Calculated properties

We ran r2SCAN+rVV10 on a loss peak (mostly the O-H stretch of weakly hydrogen-bonded OH bonded to Si) in the infrared difference spectrum (after less before, reacting groups only, field normal to the surface, 20 cm-1 line width) of the step O-H* + Hf(NEtMe)4 → O-Hf(NEtMe)3* + HNEtMe on α-cristobalite SiO2(101) with 4.9 single silanols per nm² (1.6 nm² cell) (remark: not checked against measurements; the product may have lower forms) and found that its equivalent single-line IR intensity of the bleach (peak-height basis, per cell) is 18 km/mol.

When a loss peak (mostly the Ge-H stretch of GeH bonded to three Ge) in the infrared difference spectrum (after less before, reacting groups only, field normal to the surface, 20 cm-1 line width) of the step Ge-H* + HfCl4 → Ge-HfCl3* + HCl on Ge(100)-(2×1), with one H on each dimer atom (1.3 nm² cell) is calculated with r2SCAN+rVV10 (remark: not checked against measurements; this method's intensities are noisy on Si and Ge, and weak ones by twofold or more; the product may have lower forms), the equivalent single-line IR intensity of the bleach (peak-height basis, per cell) is 56 km/mol.

We ran r2SCAN+rVV10 on a loss peak (mostly the Si-H stretch of SiH2 bonded to two Si) in the infrared difference spectrum (after less before, reacting groups only, field normal to the surface, 20 cm-1 line width) of the step Cl* + H* → HCl(g) (with one atom from each of two neighbouring top atoms that aren't dimerised (SiH-Cl and SiH-H); each site atom also has an outer H) on Si(001)-2×1 with all other surface sites capped by H (2.4 nm² cell) (remark: not checked against measurements; this method's intensities are noisy on Si and Ge, and weak ones by twofold or more; the product may have lower forms) and found that its equivalent single-line IR intensity of the bleach (peak-height basis, per cell) is 4.1 km/mol.

We ran r2SCAN+rVV10 on a loss peak (mostly the twist of NH2 bonded to two Si) in the infrared difference spectrum (after less before, reacting groups only, field normal to the surface, 20 cm-1 line width) of the step N-MoF5* + N2H4 → N-MoF4(NHNH2)* + HF (earlier: MoF6 binds at N-H and loses F as HF; one surface proton had also moved) on (0001)-oriented β-Si3N4 with 6.0 NH2 and 6.0 NH surface species per nm² (1.5 nm² cell) (remark: not checked against measurements; the product may have lower forms) and found that its equivalent single-line IR intensity of the bleach (peak-height basis, per cell) is 45 km/mol.